Simulation summary

crystal & symmetry & system & method & remark & result \\
\hline
clean TiN (100) facet & - & reaction Ru(EtCp)2 → C14H17Ru* + H* (by C-H scission, on the surface's metal atoms; Ru(EtCp)2 = bis(ethylcyclopentadienyl)ruthenium) at a full inhibitor layer of pivalic acid (bound by tBuCOOH → C5H9O2* + ½ H2; 3.9 per nm²), 1.78 nm² surface unit cell & r2SCAN+rVV10 & not checked against measurements; from a constrained structure, not a true saddle; the reference layer relaxed to a lower form & transition-state energy (relative to the separated reactants) 2.56 eV; shift of the transition-state energy by the inhibitor (inhibited less uninhibited surface, each at its best site) 2.23 eV \\
InGaZnO4 in the amorphous phase & - & O atom (neighbours Ga at 1.90 Å (which has 4 O), Zn at 2.05 Å (4 O), In at 2.16 Å (5 O), In at 2.30 Å (6 O)), defect-free quenched configuration #3 & r2SCAN ΔSCF & not checked against measurements; a learned potential made the glass & core-level O 1s binding-energy shift (relative to its element's mean in the defect-free film) 0.28 eV \\
4H-silicon carbide & No. 186 & Pt_Si, polytype 4H, Si h-site, defect charge -1, spin 2S = 3 & HSE06 & its small supercell probably lowers the symmetry; from a small supercell, whose images affect the defect strongly & on-site force constant of Pt (softest direction) 16.0 eV/Å²; on-site force constant of Pt (intermediate direction) 16.0 eV/Å²; on-site force constant of Pt (stiffest direction) 16.1 eV/Å² \\
Ge(OH)2F-SiH3 cluster model of SiGe in the second intermediate state of germanium–silicon bond scission by HF2⁻ in water & - & 3 further explicit waters, etchant at 1 mol/L, associative path; at this point: adduct & ωB97M-V/SMD//B3LYP-D4 & - & Ge-Si Wiberg bond order (bond to the leaving group) 0.89; intrinsic atomic orbital charge on the central Ge 1.42 e; intrinsic atomic orbital charge on the leaving Si 0.36 e \\
BAs (boron arsenide) & No. 216 & antiphase domain boundary on (110), laterally shifted from the ideal geometry, p = 10×10²⁰ cm⁻³ & HSE06 on r2SCAN geometries & not checked against measurements; the cell has little or no gap & fault energy 322 mJ/m² \\
Nb3Ga2 & No. 127 & structure optimized with r2SCAN & LAK + Boltzmann transport with a constant mean free path & the same calculation in r2SCAN missed its lab check; so anisotropic that a polycrystal's value can lie far from the mean & apparent carrier density from the size of the mean Hall coefficient at 295 K 2.08 ×10²² cm⁻³; Hall mobility at 295 K per nm of mean free path 1.64 cm²/(V s) \\
pseudomorphic iron on face-centred cubic cobalt (110) & - & - & r2SCAN+rVV10 & - & biaxial misfit strain (positive if stretched) (against fcc (110) at the same volume per atom) -2.6 % \\
GaN(0001), with three Cl for every four top Ga atoms & - & etch step *GaCl2 + HF(g) → *GaCl2-F + H (on 1 N) (HF splitting its H-F bond), surface unit cell of 1.05 nm² & ωB97M-V//r2SCAN+rVV10 & not checked against measurements; other bonds change too; the polar slab has an unscreened field; the product isn't quite the equation's & reaction energy (from the separated reactants to the product) 0.47 eV \\
pair of neutral Ga and Sr atoms in vacuum & - & energies in the center-of-mass system, collision at zero impact parameter, lowest state found & scalar-relativistic MP2 & not checked against measurements & distance of closest approach (at 1 eV) 2.354 Å; distance of closest approach (at 3 eV) 2.087 Å; distance of closest approach (at 10 eV) 1.729 Å; distance of closest approach (at 30 eV) 1.399 Å; distance of closest approach (at 100 eV) 1.081 Å; distance of closest approach (at 300 eV) 0.827 Å \\
wurtzite-type Al0.75Sc0.25N with lanthanum substituted on 8.33% of the cation sites & - & (0001) film, εxx = εyy = -3%, single SQS cell (Al32Sc12La4N48) & PBEsol & not checked against measurements & lattice constant a 3.198 Å; lattice constant c 5.235 Å \\
amorphous ternary oxide containing gallium and zinc in a mole ratio of 1 to 2 & - & O atom (bonded to 4 Zn; 3.02 Å from the defect) at an O vacancy holding one H (charge -1; as H on metal; the missing O was bonded to 4 Zn; nearest metals Zn at 1.6 Å, Zn at 1.8 Å, Zn at 1.9 Å, Zn at 2.1 Å and Zn at 2.9 Å) & r²SCAN & such values missed their lab check; a learned potential made the glass; it may ionize in a larger cell; metals trap two of the electrons, and in HSE06 such forms are almost never as stable as charge +1; the sign means little, as η is near 1 & quadrupole coupling C_Q of ¹⁷O -2.44 MHz; field-gradient asymmetry η 0.90 \\
conversion of hexafluoroacetylacetonate and NH3 to hexafluoroacetylacetone (enol) and NH2 on copper (111) (all species adsorbed) & - & Hhfac: hexafluoroacetylacetone (enol), hfac: hexafluoroacetylacetonate & RPBE//rev-vdW-DF2 & not checked against measurements & reaction energy (each species adsorbed separately) 0.33 eV \\
polar orthorhombic (Pca21) Hf0.5Zr0.5O2 with Ge on 6.25% of the cation sites & - & zero stress, single Hf15Zr15Ge2O64 SQS, homogeneous polarization switching via the tetragonal phase & r2SCAN+rVV10 & - & mean travel of the anions relative to the cations 0.485 Å; effective charge of an anion over its travel -1.93 e \\
AlMe3 adsorbed on bare bixbyite In2O3(111) & - & non-dissociative adsorption, θ = 0.56 nm⁻² & ωB97M-V//r2SCAN+rVV10 & not checked against measurements; counts from the monomer, though the vapour can be largely dimers; at best metastable, as a reacted form is lower in r2SCAN+rVV10 & adsorption energy (negative if bound) -2.50 eV \\
Hf0.5Zr0.5O2 (polar orthorhombic Pca2₁) doped with Y on 6.25% of the cation sublattice and charge-balanced by vacancies on 1.56% of O sites & - & Hf15Zr15Y2O63 SQS supercell, one configuration, matched to the polar phase's (111) plane at -1% biaxial strain, own lowest-energy orientation & PBEsol & not checked against measurements & shortest edge of the pseudocubic cell 5.043 Å; middle edge of the pseudocubic cell 5.069 Å; longest edge of the pseudocubic cell 5.225 Å \\
H_i near the interface of nitrided SiO2 with polar-face 4H-SiC & - & 3.5 Å into the amorphous SiO2 from interface 1, the Si face, (0001), of 4H-SiC against nitrided SiO2, bonded to 1 C at charge +1, bonded to 1 Si at charge -1, Fermi level at the VBM of 4H-SiC, against H2 molecules & HISS & one site in one model; not checked against measurements & formation energy (charge 0) 2.29 eV \\
stepped H-covered Si(001)-(2×1) with SB steps of the nonrebonded type & - & reaction PH3(g) + H* → PH2* + H2(g) (exchange with a surface group; the two bonds swap partners) at a surface Si atom at a step's edge, surface cell area 4.73 nm² & r2SCAN+rVV10 & not checked against measurements & adsorption energy before reaction (negative if bound) -0.21 eV; reaction energy (from the separated reactants to the separated products) -0.11 eV; reaction energy (from the separated reactants to the adsorbed products, before desorption) -0.13 eV; desorption energy of the gaseous product 0.02 eV \\
a-In–Ga–Zn–O with cation ratio In:Ga:Zn = 2:2:1 & - & Ga atom (neighbours O at 1.79, 1.87, 1.88 and 2.00 Å; nearest metal Ga at 2.84 Å; 3.25 Å from the defect) at interstitial H (charge +1; as a hydroxyl; nearest metals Ga at 2.3 Å, Zn at 2.5 Å, Zn at 2.9 Å, In at 3.0 Å and In at 3.1 Å) & r²SCAN & such values missed their lab check; a learned potential made the glass & quadrupole coupling C_Q of ⁷¹Ga 31.2 MHz; field-gradient asymmetry η 0.82 \\
Zr2Ga & No. 140 & - & r2SCAN + Boltzmann transport with electron-phonon scattering & this method missed its lab check on Hall coefficients for a constant mean free path & ordinary weak-field Hall coefficient at 295 K (negative if electron-like) (field along a) 0.610 ×10⁻¹⁰ m³/C; ordinary weak-field Hall coefficient at 295 K (negative if electron-like) (field along c) 3.20 ×10⁻¹⁰ m³/C; ordinary weak-field Hall coefficient at 295 K (negative if electron-like) (averaged over directions) 1.47 ×10⁻¹⁰ m³/C; phonon-limited Hall mobility at 295 K (from the means over directions) 4.0 cm²/(V s) \\
Si2N2O glass & - & reaction Si-O + HBr → Si-Br + H-O of one molecule with one Si-O bond, reaction at the bond whose TS lies lowest of those examined & PBE0-D3(BJ) on r2SCAN+rVV10 geometries & barely checked against measurements; a learned potential made the glass; probably about 0.2 eV too low, to judge by coupled cluster on molecules; the attacked bond doesn't fully break & activation barrier (from the molecule's lowest state beside the bond) 0.23 eV \\
aqueous cleavage of the B-O bond of [B(OH)2(OOH)-OH]⁻ by H2O2 (keeping its O-O bond) & - & dissociative route in 1 M etchant with 3 extra explicit solvent waters & ωB97M-V/SMD//B3LYP-D4 & this method missed its lab check & electronic energy of the reactant complex relative to the separated reactants -59.2 kJ/mol; electronic energy of the first transition state relative to the separated reactants (B-O breaks and H transfer) 0.1 kJ/mol; electronic energy of the intermediate relative to the separated reactants (with the bond broken and nothing in its place) -18.6 kJ/mol; electronic energy of the second transition state relative to the separated reactants (B-O forms) -0.6 kJ/mol; electronic energy of the product complex relative to the separated reactants -57.7 kJ/mol \\
Si-terminated bare CoSi2(111) surface (outermost trilayer Si-Co-Si) & - & Cl atom (in Cl2W; bonded to W) of reacted WCl5 (split into Cl2W (on Co and Si), 2 × Cl (on Si) and Cl (on Co and Si)), 0.91 nm⁻² coverage & RPBE ΔSCF on r2SCAN+rVV10 geometries & its lab check passed, but had no case like this; other products may be lower & core-level Cl 2p3/2 binding energy (from the Fermi level, calibrated to one measured line) 198.04 eV \\
decomposition of adsorbed cyclo[CCH2CHCHCHCHCHCH] to adsorbed cyclo[CCH2CCHCHCHCHCH] and adsorbed H on Si-terminated PtSi(011) (cell axes b < a < c) & - & - & r2SCAN+rVV10//rev-vdW-DF2 & not checked against measurements & reaction energy (each species adsorbed separately) 0.29 eV \\
the aqueous reaction H2O + Si(OH)(NHSiH3)3 → SiH3(NH2) + Si(OH)2(NHSiH3)2 & - & undissociated molecules at 1 mol/L in pure water, no explicit solvent & ωB97M-V/C-PCM//B3LYP-D4 & checked against only a few measurements & Gibbs energy of reaction at 25 °C -41.7 kJ/mol \\